Se at the As position (Se(As)) in CdAs2 (I4_122) (dopant: Se, 25%) was studied in r2SCAN, where its length of lattice vector c equals 5.033 angstrom, its ⟨d⟩ from the doped site to its 4 NNs equals 2.699 angstrom and its volume change per atom equals 2.297 %.